Relaxed structures from a DFT study of Sb on Si's site near the interface of SiO2 on Si(001) (model 3)

They can include metastable forms and reference structures, such as a clean host or a free molecule. Learned potentials proposed many of the starting structures, and made any amorphous part.

A periodic cell (H6O69SbSi132, charge -1), relaxed in r2SCAN:
208
Lattice="10.8886 0 0 0 10.8886 0 0.5359 0.1607 30.0152" pbc="T T T"
O 8.24 2.757 0.193
Si 4.205 9.13 0.24
Si 7.141 1.579 0.629
Si 1.668 7.192 0.574
Si 4.242 4.458 0.731
Si 9.139 9.181 0.735
Si 1.209 1.406 0.751
Si 9.368 3.805 0.779
Si 7.514 7.404 0.75
O 3.67 10.4 1.087
Si 5.532 2.839 1.886
Si 8.33 5.559 1.949
Si 5.637 8.197 1.901
Si 0.101 8.324 1.946
Si 8.245 0.063 2.045
Si 2.775 5.67 2.037
Si 2.719 0.32 2.125
Si 10.846 2.722 2.186
Si 1.435 4.19 3.34
Si 6.885 4.207 3.295
Si 9.715 6.872 3.344
Si 4.201 1.582 3.399
Si 4.224 6.949 3.36
Si 1.418 9.679 3.377
Si 6.808 9.651 3.355
Si 9.562 1.343 3.513
Si 5.506 0.134 4.739
Si 8.212 2.827 4.719
Si 2.808 2.882 4.747
Si 5.542 5.54 4.712
Si 2.836 8.309 4.693
Si 8.254 8.254 4.651
Si 0.086 0.056 4.828
Si 0.121 5.529 4.753
Si 1.464 1.464 6.101
Si 6.884 1.467 6.103
Si 4.186 4.209 6.107
Si 9.621 4.153 6.077
Si 1.502 6.906 6.071
Si 6.919 6.898 6.061
Si 4.161 9.647 6.096
Si 9.59 9.567 6.109
Si 8.268 5.518 7.428
Si 10.989 8.221 7.437
Si 5.542 8.261 7.426
Si 2.807 0.097 7.463
Si 8.253 0.083 7.451
Si 5.529 2.817 7.455
Si 10.977 2.798 7.458
Si 2.836 5.556 7.47
Si 9.624 1.424 8.83
Si 4.175 1.453 8.805
Si 1.475 4.151 8.802
Si 6.918 4.159 8.809
Si 9.647 6.849 8.795
Si 4.206 6.902 8.831
Si 1.448 9.593 8.802
Si 6.889 9.613 8.81
Si 8.266 8.211 10.121
Si 5.52 0.098 10.16
Si 2.838 2.797 10.178
Si 8.261 2.789 10.191
Si 5.57 5.513 10.175
Si 10.999 5.482 10.16
Si 2.818 8.252 10.179
Si 10.99 10.936 10.18
Si 1.494 1.404 11.521
Si 6.86 1.443 11.549
Si 4.224 4.143 11.543
Si 9.656 4.132 11.547
Si 1.486 6.821 11.515
Si 6.947 6.859 11.531
Si 9.607 9.543 11.498
Si 4.17 9.64 11.531
Si 10.945 8.126 12.831
Si 5.56 8.258 12.812
Si 8.2 10.887 12.817
Si 11.033 2.746 12.869
Si 2.884 5.495 12.898
Si 8.302 5.489 12.922
Si 2.826 0.081 12.953
Si 5.541 2.811 12.988
Si 9.587 1.342 14.091
Si 1.418 9.467 14.133
Si 1.548 4.081 14.231
Si 4.268 6.923 14.206
Si 6.878 9.547 14.249
Si 6.958 4.181 14.346
Si 9.659 6.813 14.328
Si 4.186 1.439 14.386
Si 10.871 10.765 15.405
Si 2.808 8.206 15.524
Si 8.361 2.699 15.556
Si 11.086 5.401 15.599
Si 5.745 5.769 15.645
Si 8.257 8.209 15.631
Si 5.566 10.915 15.667
Si 3.025 2.991 15.765
O 1.062 0.872 16.139
Si 10.111 3.645 16.804
Si 7.244 1.148 16.921
Si 4.2 4.643 16.869
Si 1.783 6.582 16.876
Si 4.013 9.638 16.907
Si 9.389 9.76 16.917
Si 6.924 7.116 17.227
Si 0.818 2 17.276
O 2.326 2.618 17.263
O 3.001 5.63 17.424
O 8.333 10.915 17.439
H 3.12 10.565 17.658
O 6.683 1.955 18.223
O 4.976 4.003 18.15
H 9.741 4.021 18.18
O 1.066 7.237 18.18
O 9.963 8.992 18.254
Si 5.415 8.517 18.366
O 11.207 1.208 18.598
O 7.537 4.4 18.822
Si 6.271 3.377 18.875
O 9.557 6.407 18.889
Si 10.601 7.659 18.94
Si 7.988 5.958 19.077
O 6.049 9.768 19.245
O 4.816 7.463 19.483
Si 10.926 1.157 20.189
O 5.828 3.103 20.388
O 11.034 8.044 20.446
O 9.337 1.072 20.548
O 4.719 0.725 20.741
O 7.752 6.171 20.676
Si 5.691 10.327 20.733
O 0.664 2.509 20.781
O 0.711 10.677 20.763
O 3.26 2.851 21.027
Si 4.613 7.577 21.093
Si 4.739 2.268 21.244
O 3.103 7.111 21.416
Si 10.958 9.334 21.421
O 7.064 10.787 21.425
O 1.62 4.854 21.52
O 4.928 9.118 21.51
Si 8.624 0.143 21.688
Si 1.812 3.232 21.651
O 9.381 9.601 21.689
O 5.581 6.598 21.921
Si 7.046 5.958 22.127
Si 2.471 5.954 22.352
O 6.98 4.411 22.618
O 5.233 2.407 22.778
O 0.843 9.035 22.797
O 8.808 0.836 23.12
O 1.614 2.677 23.147
O 3.64 5.111 23.09
O 7.796 6.78 23.284
O 1.645 6.651 23.536
Si 6.239 3.364 23.628
H 2.034 3.114 23.897
Si 0.759 7.922 23.972
O 10.166 7.355 24.087
O 7.243 2.419 24.454
Si 8.153 1.082 24.578
Si 8.7 6.991 24.604
O 5.405 4.217 24.725
Si 4.008 5.016 24.662
O 7.306 10.673 25.043
O 2.785 4.158 25.298
O 4.139 6.481 25.305
O 1.249 8.553 25.36
O 8.746 5.623 25.484
O 8.186 8.217 25.488
O 9.381 1.397 25.574
O 5.634 8.651 25.664
H 2.771 10.549 25.692
Si 7.111 9.325 25.977
O 0.756 2.728 26.129
Si 4.638 7.593 26.378
Si 2.167 9.409 26.391
Si 2.019 3.607 26.616
Si 10.198 2.22 26.686
O 3.345 8.412 26.929
Si 8.959 5.131 27.017
O 9.365 3.558 27.077
O 3.051 2.689 27.437
O 1.577 4.879 27.498
O 7.268 9.641 27.525
O 5.287 4.086 27.65
O 5.371 6.781 27.577
O 1.241 9.97 27.597
O 10.137 6.039 27.7
O 7.589 5.347 27.83
O 10.484 1.195 27.909
Si 6.025 5.429 28.199
Sb 5.782 10.954 28.278
Si 4.258 3.075 28.458
Si 0.551 5.551 28.548
Si 11.132 10.765 28.603
O 4.874 1.809 29.16
O 10.021 9.737 29.178
O 1.341 6.728 29.327
H 7.739 7.35 29.337
O 7.283 0.777 29.409
O 3.696 4.062 29.645
O 10.893 4.438 29.58
H 2.232 2.485 29.751
O 5.858 5.488 29.825
O 1.035 0.336 29.938
O 3.427 8.295 30.002

A periodic cell (H6O69SbSi132, charge -1), relaxed in r2SCAN:
208
Lattice="10.8886 0 0 0 10.8886 0 0.5359 0.1607 30.0152" pbc="T T T"
O 8.266 2.848 0.064
O 2.833 8.272 0.135
Si 6.94 1.862 0.213
Si 1.658 7.22 0.616
Si 4.005 9.382 0.573
Si 1.291 1.287 0.732
Si 9.413 3.815 0.748
Si 4.152 4.53 0.744
Si 7.429 7.397 0.755
Si 9.16 9.054 0.753
O 7.352 0.577 1.105
Si 5.468 2.906 1.81
Si 2.854 0.056 1.946
Si 8.307 5.54 1.931
Si 0.088 8.246 1.991
Si 5.577 8.252 1.97
Si 10.887 2.645 2.13
Si 2.732 5.7 2.082
Si 8.314 10.694 2.172
Si 4.236 1.446 3.249
Si 1.437 4.125 3.325
Si 6.876 4.17 3.261
Si 1.457 9.626 3.343
Si 9.701 6.793 3.366
Si 4.227 6.92 3.4
Si 9.579 1.304 3.482
Si 6.841 9.51 3.51
Si 5.519 0.096 4.736
Si 2.849 2.764 4.653
Si 8.209 2.78 4.685
Si 5.553 5.484 4.711
Si 8.29 8.132 4.744
Si 2.828 8.267 4.716
Si 0.128 5.453 4.755
Si 0.111 10.894 4.791
Si 1.483 1.414 6.069
Si 6.896 1.428 6.094
Si 4.19 4.119 6.059
Si 9.613 4.095 6.07
Si 1.498 6.85 6.073
Si 6.916 6.81 6.109
Si 9.629 9.521 6.11
Si 4.163 9.615 6.097
Si 10.99 2.746 7.435
Si 5.54 2.774 7.447
Si 2.847 5.483 7.438
Si 5.543 8.219 7.426
Si 11.005 8.174 7.449
Si 8.269 10.926 7.435
Si 2.81 0.059 7.463
Si 8.276 5.447 7.455
Si 4.182 1.415 8.798
Si 9.638 1.38 8.818
Si 1.478 4.105 8.788
Si 6.92 4.102 8.823
Si 4.206 6.846 8.813
Si 9.651 6.806 8.799
Si 1.461 9.551 8.807
Si 6.899 9.573 8.801
Si 8.271 8.175 10.12
Si 5.531 0.063 10.152
Si 8.274 2.74 10.192
Si 2.845 2.762 10.171
Si 11.012 5.444 10.155
Si 5.576 5.477 10.172
Si 2.829 8.205 10.173
Si 10.998 10.897 10.177
Si 1.501 1.372 11.516
Si 6.867 1.406 11.549
Si 4.226 4.113 11.54
Si 9.663 4.099 11.542
Si 1.491 6.787 11.514
Si 6.949 6.829 11.53
Si 9.611 9.511 11.495
Si 4.18 9.602 11.521
Si 10.951 8.099 12.828
Si 5.567 8.232 12.815
Si 8.205 10.854 12.817
Si 11.043 2.721 12.864
Si 2.893 5.469 12.898
Si 8.31 5.463 12.917
Si 2.837 10.938 12.944
Si 5.55 2.788 12.982
Si 9.591 1.322 14.081
Si 1.424 9.444 14.129
Si 1.553 4.063 14.23
Si 4.272 6.903 14.21
Si 6.961 4.165 14.345
Si 9.66 6.794 14.326
Si 6.881 9.526 14.254
Si 4.193 1.419 14.378
Si 10.878 10.753 15.395
Si 8.368 2.683 15.545
Si 2.811 8.188 15.527
Si 11.093 5.391 15.597
Si 8.26 8.192 15.635
Si 5.755 5.762 15.653
Si 5.573 10.905 15.668
Si 3.038 2.979 15.757
O 1.065 0.866 16.126
Si 10.113 3.639 16.794
Si 7.254 1.143 16.922
Si 4.21 4.63 16.87
Si 1.787 6.568 16.888
Si 4.01 9.635 16.9
Si 9.396 9.751 16.907
Si 6.921 7.121 17.244
Si 0.824 1.999 17.26
O 2.336 2.608 17.253
O 3.006 5.612 17.428
O 8.341 10.905 17.434
H 3.11 10.565 17.639
O 4.992 3.994 18.149
O 6.713 1.964 18.225
H 9.733 4.014 18.168
O 1.071 7.217 18.197
O 9.978 8.988 18.239
Si 5.408 8.537 18.373
O 11.212 1.218 18.585
O 7.549 4.417 18.843
Si 6.292 3.382 18.879
O 9.558 6.416 18.915
Si 10.607 7.664 18.948
Si 7.987 5.977 19.102
O 6.032 9.803 19.239
O 4.807 7.497 19.501
Si 10.927 1.199 20.175
O 5.85 3.112 20.393
O 11.028 8.083 20.449
O 9.336 1.129 20.526
O 4.694 0.764 20.739
O 7.741 6.209 20.699
Si 5.68 10.376 20.725
O 0.668 2.558 20.75
O 0.705 10.722 20.76
O 3.264 2.917 20.98
Si 4.601 7.632 21.11
Si 4.727 2.31 21.234
O 3.084 7.192 21.437
Si 10.94 9.382 21.412
O 7.054 10.859 21.399
O 1.625 4.911 21.485
O 4.93 9.171 21.517
Si 1.817 3.289 21.613
Si 8.614 0.209 21.667
O 9.362 9.661 21.669
O 5.57 6.659 21.943
Si 7.03 6.01 22.152
Si 2.435 6.02 22.346
O 6.945 4.46 22.627
O 5.183 2.468 22.778
O 0.812 9.091 22.794
O 8.796 0.918 23.093
O 1.634 2.735 23.112
O 3.613 5.208 23.102
O 7.776 6.816 23.325
O 1.545 6.681 23.504
Si 6.192 3.419 23.631
H 2.062 3.179 23.854
Si 0.718 7.983 23.971
O 10.106 7.488 24.148
O 7.197 2.466 24.445
Si 8.116 1.134 24.547
O 5.366 4.278 24.73
Si 3.985 5.109 24.673
Si 8.655 7.061 24.661
O 7.279 10.704 24.962
O 2.748 4.242 25.28
O 4.149 6.569 25.325
O 1.271 8.605 25.334
O 8.754 5.69 25.536
O 9.322 1.451 25.572
O 8.084 8.246 25.565
O 5.582 8.794 25.806
H 2.758 10.602 25.798
Si 7.085 9.446 26.022
O 0.695 2.789 26.108
Si 4.605 7.675 26.443
Si 2.129 9.437 26.43
Si 1.944 3.7 26.576
Si 10.153 2.261 26.684
O 3.272 8.422 26.991
O 9.334 3.601 27.108
Si 8.923 5.176 27.066
O 2.945 2.789 27.436
O 1.498 4.996 27.419
O 7.361 9.93 27.507
O 5.342 6.833 27.612
O 1.121 9.952 27.59
O 5.206 4.14 27.674
O 7.529 5.349 27.845
O 10.064 6.085 27.813
O 10.421 1.213 27.899
Sb 6.153 0.695 28.177
Si 5.969 5.474 28.221
Si 4.122 3.183 28.475
Si 0.549 5.623 28.562
Si 11.046 10.768 28.604
O 4.711 1.901 29.182
O 9.927 9.765 29.219
O 1.379 6.789 29.318
H 7.661 7.359 29.339
O 5.319 10.15 29.323
O 10.995 4.477 29.609
H 2.299 2.383 29.744
O 3.577 4.181 29.652
O 5.801 5.523 29.846
O 0.973 0.315 29.926

A periodic cell (H6O69SbSi132, charge +1), relaxed in r2SCAN:
208
Lattice="10.8886 0 0 0 10.8886 0 0.5359 0.1607 30.0152" pbc="T T T"
O 2.803 8.042 0.077
Si 4.095 8.997 0.342
O 8.243 2.73 0.354
Si 4.364 4.111 0.612
Si 1.606 7.036 0.592
Si 1.184 1.454 0.731
Si 9.167 9.088 0.726
Si 7.463 7.368 0.762
Si 9.396 3.843 0.862
O 3.655 10.45 0.914
Si 7.268 1.698 1.143
Si 2.766 5.375 1.853
Si 5.57 8.109 1.941
Si 2.709 0.288 2.049
Si 8.316 5.563 2.002
Si 0.104 8.223 1.975
Si 8.278 10.77 2.132
Si 10.836 2.685 2.234
Si 5.556 2.855 2.181
Si 4.168 6.735 3.273
Si 1.445 9.62 3.336
Si 1.439 4.109 3.369
Si 9.7 6.842 3.406
Si 6.749 9.551 3.413
Si 4.15 1.465 3.468
Si 6.983 4.221 3.454
Si 9.558 1.296 3.55
Si 2.827 8.18 4.632
Si 8.233 8.195 4.71
Si 5.488 0.055 4.798
Si 2.784 2.806 4.797
Si 8.242 2.759 4.815
Si 0.128 5.472 4.771
Si 5.505 5.488 4.764
Si 0.104 10.862 4.823
Si 1.442 1.391 6.132
Si 4.173 4.134 6.147
Si 9.653 4.099 6.131
Si 6.896 6.843 6.107
Si 1.495 6.851 6.084
Si 4.136 9.526 6.088
Si 9.589 9.519 6.13
Si 6.87 1.403 6.15
Si 10.986 2.736 7.506
Si 5.521 2.759 7.496
Si 2.827 5.504 7.491
Si 8.261 5.458 7.454
Si 5.525 8.202 7.463
Si 10.983 8.167 7.454
Si 2.795 10.894 7.462
Si 8.255 10.919 7.482
Si 4.156 1.381 8.812
Si 1.476 4.101 8.832
Si 6.911 4.108 8.838
Si 9.636 6.8 8.813
Si 1.434 9.538 8.826
Si 6.881 9.563 8.831
Si 9.616 1.377 8.865
Si 4.192 6.846 8.861
Si 8.258 8.165 10.14
Si 2.837 2.741 10.195
Si 8.255 2.748 10.219
Si 10.991 5.437 10.178
Si 5.565 5.468 10.2
Si 2.808 8.206 10.202
Si 5.511 10.94 10.175
Si 10.984 10.889 10.204
Si 1.485 1.365 11.541
Si 1.472 6.781 11.532
Si 9.594 9.502 11.515
Si 4.161 9.599 11.548
Si 6.847 1.407 11.563
Si 4.218 4.096 11.559
Si 9.648 4.097 11.57
Si 6.938 6.821 11.553
Si 10.932 8.089 12.846
Si 5.553 8.227 12.83
Si 8.186 10.853 12.825
Si 11.027 2.715 12.886
Si 2.877 5.459 12.906
Si 8.297 5.46 12.942
Si 5.541 2.78 13.003
Si 2.822 10.935 12.969
Si 9.57 1.315 14.093
Si 1.406 9.435 14.139
Si 1.538 4.061 14.244
Si 4.256 6.893 14.215
Si 6.867 9.527 14.266
Si 4.185 1.414 14.391
Si 6.951 4.158 14.365
Si 9.647 6.789 14.35
Si 10.868 10.752 15.402
Si 2.794 8.178 15.528
Si 8.359 2.677 15.564
Si 11.079 5.385 15.619
Si 8.254 8.203 15.645
Si 5.745 5.761 15.655
Si 5.56 10.901 15.683
Si 3.04 2.984 15.756
O 1.067 0.889 16.08
Si 10.107 3.627 16.815
Si 7.241 1.139 16.94
Si 4.201 4.635 16.877
Si 1.775 6.566 16.901
Si 3.984 9.631 16.897
Si 9.393 9.758 16.929
Si 0.837 1.993 17.245
O 2.345 2.605 17.248
Si 6.904 7.127 17.237
O 2.996 5.612 17.434
O 8.33 10.904 17.448
H 3.079 10.559 17.631
O 6.698 1.962 18.238
O 4.981 3.995 18.151
H 9.726 3.993 18.191
O 1.067 7.225 18.209
O 9.97 8.991 18.259
Si 5.371 8.524 18.37
O 0.373 1.175 18.558
Si 6.278 3.384 18.884
O 7.535 4.42 18.851
O 9.551 6.411 18.899
Si 10.598 7.66 18.957
Si 7.977 5.983 19.075
O 5.992 9.793 19.23
O 4.757 7.489 19.495
Si 10.94 1.169 20.138
O 9.337 1.081 20.42
O 5.826 3.113 20.396
O 11.008 8.066 20.467
O 0.652 2.532 20.738
O 7.713 6.261 20.663
Si 5.661 10.358 20.721
O 4.683 0.751 20.764
O 0.713 10.705 20.758
O 3.248 2.898 21.037
Si 4.564 7.619 21.104
Si 4.721 2.298 21.246
Si 10.94 9.376 21.416
O 7.052 10.832 21.369
O 1.593 4.899 21.468
O 3.048 7.189 21.459
O 4.925 9.148 21.524
Si 8.612 0.209 21.588
Si 1.781 3.276 21.612
O 9.368 9.671 21.695
O 5.52 6.617 21.926
Si 7.008 6.032 22.104
Si 2.389 6.005 22.339
O 6.986 4.484 22.593
O 5.223 2.464 22.782
O 0.814 9.089 22.805
O 8.796 1.018 22.969
O 1.553 2.758 23.125
O 3.547 5.178 23.117
O 7.734 6.881 23.272
O 1.494 6.654 23.51
Si 6.228 3.448 23.592
H 2.033 3.184 23.841
Si 0.704 7.979 23.968
O 10.078 7.524 24.169
Si 8.149 1.186 24.427
O 7.248 2.527 24.444
Si 8.612 7.09 24.6
O 5.395 4.314 24.683
Si 3.997 5.113 24.658
O 7.261 10.745 24.771
O 4.184 6.593 25.281
O 1.264 8.576 25.35
O 2.813 4.252 25.379
O 9.382 1.391 25.462
O 8.666 5.704 25.461
O 8.025 8.279 25.523
O 5.541 8.87 25.812
Si 7.036 9.517 25.813
H 2.798 10.552 25.789
O 0.795 2.696 26.149
Si 4.617 7.672 26.417
Si 2.146 9.402 26.421
Si 10.19 2.208 26.586
Si 2.08 3.552 26.631
Si 8.952 5.123 26.938
O 9.341 3.544 26.961
O 3.274 8.37 27.003
O 7.415 10.165 27.26
O 3.146 2.567 27.351
O 5.297 4.123 27.44
O 5.42 6.806 27.545
O 10.19 5.97 27.596
O 1.169 9.955 27.606
O 1.657 4.718 27.665
O 10.364 1.177 27.84
O 5.447 1.415 27.751
O 7.621 5.315 27.84
Si 4.602 2.77 28.019
Si 6.035 5.418 28.097
Si 0.535 5.483 28.527
Si 11.075 10.796 28.566
Sb 6.577 0.159 28.726
O 5.353 9.543 28.944
O 9.943 9.796 29.198
O 1.268 6.692 29.311
H 7.707 7.274 29.349
O 4.451 3.053 29.62
O 10.8 4.428 29.581
O 5.763 5.336 29.713
H 2.243 2.607 29.8
O 0.981 0.439 29.871

A periodic cell (H6O69SbSi132, charge -1), relaxed in r2SCAN:
208
Lattice="10.8886 0 0 0 10.8886 0 0.5359 0.1607 30.0152" pbc="T T T"
O 2.676 8.082 0.189
O 8.314 3.007 0.274
Si 4.01 8.987 0.283
Si 7.19 1.817 0.52
Si 1.508 7.045 0.633
Si 1.163 1.463 0.736
Si 4.362 4.105 0.667
Si 7.447 7.406 0.782
Si 9.073 9.178 0.759
Si 9.456 3.963 0.92
O 3.646 10.469 0.866
Si 8.125 0.099 1.949
Si 2.738 5.397 1.86
Si 5.531 8.162 1.899
Si 2.732 0.315 2.02
Si 10.903 8.269 1.99
Si 5.669 2.825 2.089
Si 8.314 5.631 2.058
Si 10.83 2.7 2.257
Si 4.159 6.772 3.254
Si 1.435 9.647 3.305
Si 6.767 9.631 3.32
Si 4.195 1.526 3.403
Si 1.436 4.122 3.379
Si 6.949 4.229 3.426
Si 9.489 1.282 3.479
Si 9.672 6.9 3.457
Si 2.814 8.209 4.611
Si 5.486 0.082 4.745
Si 5.506 5.52 4.737
Si 8.192 8.266 4.695
Si 2.804 2.816 4.77
Si 8.235 2.779 4.773
Si 0.116 5.495 4.77
Si 10.96 10.902 4.769
Si 1.43 1.411 6.092
Si 6.861 1.428 6.115
Si 9.632 4.115 6.109
Si 4.173 4.162 6.121
Si 1.489 6.878 6.071
Si 6.874 6.885 6.087
Si 4.134 9.561 6.053
Si 9.578 9.56 6.107
Si 8.243 5.486 7.425
Si 5.51 8.236 7.447
Si 10.967 8.195 7.43
Si 2.783 10.918 7.43
Si 8.243 0.064 7.462
Si 5.515 2.781 7.47
Si 10.978 2.758 7.478
Si 2.822 5.524 7.471
Si 4.147 1.401 8.786
Si 9.608 1.403 8.845
Si 1.467 4.122 8.81
Si 6.903 4.129 8.816
Si 9.624 6.82 8.788
Si 4.183 6.87 8.843
Si 1.426 9.56 8.801
Si 6.872 9.591 8.813
Si 8.247 8.184 10.119
Si 5.501 0.075 10.159
Si 2.828 2.759 10.173
Si 8.246 2.769 10.202
Si 5.556 5.486 10.18
Si 10.981 5.457 10.157
Si 2.794 8.225 10.184
Si 10.974 10.909 10.183
Si 1.477 1.381 11.522
Si 6.839 1.424 11.55
Si 4.21 4.112 11.541
Si 1.461 6.798 11.517
Si 6.93 6.838 11.535
Si 9.586 9.518 11.497
Si 4.152 9.616 11.53
Si 9.64 4.115 11.552
Si 10.922 8.105 12.834
Si 5.544 8.241 12.814
Si 8.179 10.866 12.814
Si 11.018 2.728 12.868
Si 2.868 5.473 12.89
Si 8.287 5.474 12.927
Si 5.531 2.794 12.99
Si 2.812 10.949 12.952
Si 9.567 1.326 14.083
Si 1.398 9.45 14.129
Si 1.53 4.071 14.228
Si 4.25 6.905 14.202
Si 9.637 6.8 14.338
Si 6.858 9.536 14.254
Si 4.175 1.423 14.381
Si 6.943 4.169 14.351
Si 10.857 10.759 15.397
Si 2.786 8.188 15.517
Si 8.349 2.685 15.553
Si 11.07 5.39 15.605
Si 5.735 5.768 15.646
Si 8.238 8.206 15.64
Si 3.026 2.991 15.745
Si 5.55 10.906 15.675
O 1.053 0.879 16.107
Si 10.097 3.632 16.806
Si 7.231 1.144 16.928
Si 4.191 4.64 16.864
Si 1.766 6.571 16.881
Si 3.982 9.629 16.897
Si 9.378 9.76 16.917
O 2.333 2.616 17.242
Si 6.895 7.124 17.238
Si 0.826 2.001 17.254
O 2.988 5.619 17.424
O 8.321 10.911 17.444
H 3.081 10.554 17.64
O 4.968 4 18.145
O 6.685 1.965 18.229
H 9.715 4.001 18.181
O 1.056 7.228 18.19
O 9.958 8.993 18.25
Si 5.365 8.515 18.374
O 0.376 1.204 18.585
Si 6.261 3.383 18.88
O 7.519 4.417 18.855
O 9.543 6.411 18.892
Si 10.589 7.66 18.943
Si 7.969 5.979 19.083
O 5.99 9.78 19.239
O 4.756 7.478 19.503
Si 10.942 1.164 20.164
O 9.338 1.07 20.44
O 5.803 3.103 20.388
O 11.012 8.057 20.45
O 7.731 6.24 20.677
Si 5.666 10.34 20.733
O 4.686 0.732 20.774
O 0.653 2.516 20.788
O 0.713 10.689 20.762
O 3.245 2.867 21.074
Si 4.577 7.592 21.118
Si 4.725 2.279 21.264
Si 10.942 9.354 21.418
O 7.057 10.818 21.373
O 1.597 4.881 21.506
O 3.065 7.155 21.476
O 4.935 9.125 21.534
Si 8.617 0.189 21.609
Si 1.786 3.26 21.663
O 9.367 9.644 21.681
O 5.54 6.589 21.925
Si 7.028 6.003 22.126
Si 2.409 5.981 22.378
O 7.003 4.447 22.591
O 5.254 2.433 22.786
O 0.816 9.058 22.798
O 8.817 0.977 22.991
O 3.56 5.13 23.132
O 1.559 2.742 23.172
O 7.748 6.843 23.294
O 1.525 6.651 23.541
Si 6.26 3.411 23.61
H 2.007 3.172 23.908
Si 0.709 7.968 23.991
O 10.087 7.491 24.155
O 7.282 2.488 24.445
Si 8.181 1.139 24.465
Si 8.627 7.06 24.633
O 5.425 4.28 24.688
Si 4.022 5.072 24.68
O 7.29 10.699 24.783
O 4.213 6.565 25.245
O 2.851 4.204 25.401
O 1.245 8.603 25.355
O 9.436 1.366 25.461
O 8.698 5.671 25.478
O 8.049 8.256 25.538
O 5.566 8.806 25.833
H 2.862 10.488 25.832
Si 7.051 9.492 25.87
O 0.848 2.666 26.186
Si 4.639 7.607 26.436
Si 2.172 9.357 26.459
Si 10.237 2.171 26.611
Si 2.148 3.503 26.688
O 9.379 3.506 26.957
Si 8.989 5.083 26.964
O 3.254 8.254 26.977
O 7.42 10.164 27.277
O 3.221 2.512 27.369
O 5.422 3.954 27.501
O 5.42 6.665 27.506
O 10.244 5.919 27.588
O 1.211 9.924 27.64
O 1.718 4.696 27.688
O 10.41 1.132 27.844
O 7.662 5.293 27.856
O 5.432 1.245 27.995
Si 4.66 2.642 28.135
Si 6.068 5.312 28.125
Si 0.606 5.503 28.538
Si 11.092 10.75 28.601
O 5.098 9.396 28.805
Sb 6.599 10.785 28.932
O 1.306 6.772 29.241
O 9.964 9.742 29.193
H 7.723 7.25 29.374
O 4.354 3.086 29.675
O 10.954 4.54 29.695
O 5.764 5.307 29.727
H 2.166 2.591 29.752
O 0.969 0.409 29.914
